With HSE06 hybrid DFT, we obtain for a (1 0 0)-oriented Zr6PtPd surface (space group I4/mmm) (9.3 Å film) a work function φ of 3.78 eV. Calculations on a (11-20)-oriented RuRhCoAl surface (space group P3m1) (4.1 Å film) with DFT (PBEsol) yield a work function φ of 4.32 eV. Calculations on the (010) surface of W3B (space group Cmcm) (4.6 Å film) with DFT (PBEsol) yield a work function φ of 4.92 eV. Calculations on a (11-20)-oriented YNi4GaAl2 surface (space group R-3m) (10.0 Å film) with optPBE-vdW yield a work function φ of 4.48 eV. With HSE06 hybrid DFT, we obtain for a slab cut parallel to the (110) plane of Sc4RhGa3 (about 9 Å thick, with In for the outermost Ga) a work function φ of 4.21 eV. Calculations on a two-dimensional crystal of ordered PtS0.25SeTe0.75 (space group Pm) (2 layers) with DFT-LDA (remark: doubtful) yield a work function φ of 4.75 eV. With r2SCAN meta-GGA, we obtain for a (0001)-oriented Ta4Mo surface (space group R-3m) (4.7 Å film) a work function φ of 3.64 eV. With r2SCAN meta-GGA, we obtain for the (0 1 0) facet of ZrGe (zirconium monogermanide) (space group Cmcm) (15.1 Å film) a work function φ of 3.40 eV. With DFT-LDA, we obtain for a (1 0 1)-oriented Sc4Co surface (space group I4/m) (5.9 Å film) a work function φ of 3.53 eV. With DFT-LDA, we obtain for a (1 0 1)-oriented ordered Hf2Sn0.5Ge0.5 surface (space group P4/mcc) (6.3 Å film) a work function φ of 3.55 eV. Calculations on a slab cut parallel to the (110) plane of MgNbCo2 (about 11 Å thick) with HSEsol (remark: doubtful) yield a work function φ of 4.33 eV. Calculations on a (1 0 1)-oriented La3V2N6 surface (space group I4/mmm) (11.4 Å film) with r2SCAN meta-GGA yield a work function φ of 2.98 eV. Calculations on a (0 0 1)-oriented AgZn4 surface (space group C2/m) (16.5 Å film) with vdW-DF3-opt2 yield a work function φ of 4.42 eV. Calculations on the (10-10) surface of GdCuCd (space group P-62m) (19.2 Å film) with HSE03 yield a work function φ of 3.15 eV. With N12, we obtain for a (1 1 0)-oriented Ir5Pt surface (space group P4/mmm) (7.7 Å film) a work function φ of 5.27 eV. Calculations on a (1 0 0)-oriented Pd4Cu3Sn2 surface (space group C2/m) (8.0 Å film) with DFT (PBEsol) yield a work function φ of 4.51 eV.